Computed values

compound & system & theory & remark & wave number (harmonic) [cm-1] \\
\hline
α-cristobalite SiO2(101) with 4.9 single silanols per nm² & band of the C-C stretch of CH bonded to two C and Hf (the lower in wavenumber of 2 such; one mode per cell) at the reacting site after the step O-H* + Hf(MeCp)2Me(OMe) → O-Hf(MeCp)Me(OMe)* + MeCpH, 1.6 nm² cell & DFT (PBEsol) & such values missed their lab check in r2SCAN+rVV10; the product may have lower forms & 1360 \\